DFT results

## Ti3Ru in Immm, -2% biaxial strain in the (001) plane
HSE results
theoretical band gap: 0.00 eV

## RbLi2H3 in I4/mmm
HSE results
theoretical band gap: 3.78 eV

## TiZrSe6 in Pm
HSE06+D3(BJ) results
theoretical band gap: 0.34 eV

## Ca4Si2Se7S in Pm, biaxially strained by +0.8% in the (100) plane
GGA-PBEsol results
theoretical band gap: 2.34 eV

## Ag2RbFrSe2 in C2/m
HSE results
theoretical band gap: 1.01 eV

## PdFe3O in Pm-3m
optB86b-vdW+SOC results
theoretical band gap: 0.00 eV

## Zr3NbCN3 in Pmm2
HSE03 results
theoretical band gap: 0.00 eV

## GaAl4InN6 in Cm
HSE results
theoretical band gap: 4.08 eV